Computed values

Formula	Symmetry	Method	Result
GaRhRuZr	No. 216	HSE06	density of states within about 0.2 eV of the Fermi level 0.039 states/eV per atom
ordered Rb0.5K0.5HCl2	No. 97	r²SCAN+D4	highest zone-centre vibration of the computed cell 880.5 cm⁻¹; energy of mixing from KHCl2 and RbHCl2 in the I4/mcm structure 4.166 meV/atom